Task: estimate the r²SCAN+SOC result for a neutral In vacancy in Al5InP2As4 in P3m1 (supercell size: 48 atoms) (remark: doubtful: the moment doesn't fit the electron count, so bands are partly filled on this k-mesh).
Answer: computed max. energy gap near EF 0.573 eV and computed gap between the highest occupied and lowest unoccupied levels 0.000 eV

Task: estimate the PBEsol result for a (11-20)-oriented slab of lithium bromide (≈8-Å-thick layer).
Answer: a-axis lattice constant 6.642 Å, unit-cell parameter b 7.210 Å, nearest-neighbor distance averaged over all atoms 2.453 Å and thickness d from the bottommost to the topmost atom 6.356 Å

Q: What does PBEsol give for Sc on the Y site in ZnIrY in P31m (1/9 substitution)?
A: The DOS within ~0.4 eV of EF is 0.478 states/eV per atom.

Task: estimate the LDA (VWN) result for Sn3AsTe2 in I4/mmm (remark: doubtful).
Answer: DOS within ~0.2 eV of EF 0.460 states/eV per atom

Task: estimate the HSE12 result for the (10-10) surface of ZrPtSi in P-62m (9.5 Å film).
Answer: computed bandgap energy 0.00 eV

Task: estimate the rVV10 result for Bi3SbS2Se4 in Pm.
Answer: ΔHf -0.37 eV/atom

Q: What does LDA give for a neutral native Zn interstitial in ordered ZnSe0.125Te0.875 in Cm (supercell size: 32 atoms)?
A: The computed gap between the highest occupied and lowest unoccupied levels is 0.000 eV.

Task: estimate the r²SCAN+rVV10 result for MnCuBaSe3 in Cmcm (remark: doubtful: it includes the strain energy of another functional's geometry).
Answer: ΔHf -1.17 eV/atom

Task: estimate the PBEsol result for a neutral Cu vacancy (next to 8 Au and 6 Cu) in AlCu4Au5 in P4/mmm (supercell size: 40 atoms).
Answer: DOS within ~0.4 eV of EF 0.296 states/eV per atom

Q: What does MACE-MPA-0 (machine-learned potential) give for MgAuAg3 in Cmcm (remark: without LO-TO splitting)?
A: The highest optical phonon frequency at Γ is 199 cm⁻¹.

Task: estimate the PET-OMAD-S (machine-learned potential) result for a neutral P vacancy in La2PTe in R3m (28-atom supercell, elemental reference states).
Answer: E_f 2.93 eV

Task: estimate the PBEsol result for Y7ScO12 in Pm.
Answer: average volume per atom 12.3 Å3/atom

Q: What does r²SCAN+SOC give for Hf on the Nb site in ZnMoNb2 in P4/mmm (1/16 substitution) (remark: doubtful: it includes the strain energy of another functional's geometry)?
A: The substitutional energy is -0.32 eV.

Task: estimate the MS-PBEl result for a neutral In-on-Sc antisite in Sc2IrInO8 in Cmmm (24-atom cell).
Answer: DOS within ~0.4 eV of EF 0.434 states/eV per atom

Task: estimate the r²SCAN+D3(BJ) result for vanadium on the Y site in Y2CaO4 in Cmcm (1/8 substitution).
Answer: total magnetic moment per cell 2 μB and largest local magnetic moment (spin contribution) 1.599 μB

Q: What does PBEsol give for the (010) surface plane of alpha-HGaO2 in Pnma (t_film = 4.5 Å)?
A: The E_surf is 1.23 J m⁻².

Q: What does HSE06 give for the (100) surface plane of AlZn2AgSe4 in I-42m (t_film = 5.8 Å)?
A: The computed bandgap energy is 2.23 eV.

Task: estimate the HSE06 result for the (110) surface plane of PbClBr in Pnma (t_film = 7.8 Å).
Answer: ionization potential (IP) 7.39 eV

Task: estimate the r2SCAN result for the (010) surface plane of AlGa2B2As5 in Cm (t_film = 3.7 Å).
Answer: ionization potential (IP) 5.66 eV

Q: What does r2SCAN give for the (001) surface plane of VTi2Si6 in C222 (t_film = 19.4 Å)?
A: The DOS within ~0.2 eV of EF is 0.428 states/eV per atom.

Q: What does HSE06 give for Sr on the Mo site in Cr3Si-type trimolybdenum silicide (1/24 substitution)?
A: The substitutional energy is 5.57 eV.

Q: What does HSE06 give for trinickel phosphide in P1?
A: The DOS within ~0.4 eV of EF is 0.361 states/eV per atom.

Q: What does PBEsol give for Ti on the vanadium site (site 6 of 6) in V2MgO4 in P3m1 (1/12 substitution)?
A: The substitutional energy is -1.83 eV.

Q: What does r2SCAN give for As on the O site (next to 1 Fe) in FeSr4SbO8 in Cmmm (1/16 substitution) (remark: not the ground state)?
A: The total magnetic moment per cell is 9 μB and the largest local magnetic moment (spin contribution) is 3.961 μB.